Crystal & Space group & Case & Theory & Result \\
\hline
8H-silicon carbide & - & +1.5% uniaxial strain along [0001] & r2SCAN & E(ε) − E(0) 4.024 meV per atom; stress along the uniaxial loading direction (positive for tension) 8.293 GPa \\
tetragonal AlBN2 & #115 & +2% biaxial strain in the (001) plane, other dimensions held & PBEsol & E(ε) − E(0) 11.62 meV per atom; average in-plane stress (σxx + σyy)/2 (tensile > 0) 11.45 GPa \\